Simulation summary

| Crystal | Symmetry | System | Theory | Result | measured |
|---|---|---|---|---|---|
| hexagonal W₂MoN₃ | No. 187 | -2% (0001) biaxial strain | PET-MAD-S 1.6 (machine-learned potential) | energy difference ΔE with respect to the unstrained lattice 15.13 meV/atom; average in-plane stress (tensile positive) -13.10 GPa | - |
| trigonal GaAlNP | No. 156 | - | DFT-PBE | average volume per atom 15.5 Å³ per atom | - |
| cubic perovskite BTO | - | -3% (001) biaxial strain | DFT-PBEsol | min. optical phonon freq. at Γ (imag. as negative) -263.0 1/cm | - |
| cubic LuYCo₄ | No. 216 | - | DFT-PBE | density of electronic states g(E) within roughly 0.2 eV on either side of the Fermi level 1.107 states/eV per atom; degree of spin polarisation around EF -66.21 %; largest on-site spin moment 1.118 μ_B | - |
| monoclinic LiTaO₃ (lithium tantalate) | No. 15 | - | DFT-PBE | ΔEf -2.67 eV/atom | LiTaO3 (hexagonal, R3c): formation enthalpy = -1419.2 kJ/mol (298 K) |
| HfTi3O8 | Cmmm | - | DFT-PBEsol | calculated band gap 1.24 eV | - |
| orthorhombic ordered BaSi₁.₅Ge₀.₅ | No. 44 | +3% [010] uniaxial strain | optB88-vdW | density of electronic states g(E) within roughly 0.2 eV on either side of the Fermi level 0.333 states/eV per atom; energy difference ΔE with respect to the unstrained lattice 4.062 meV/atom; uniaxial tensile stress (negative in compression) 1.603 GPa | - |
| rhombohedral Zr₃Mo₃Si₂ | No. 155 | -2% (0001) biaxial strain | DFT-PBEsol | out-of-plane strain ε⊥ for the (0001) orientation 1.991 % | - |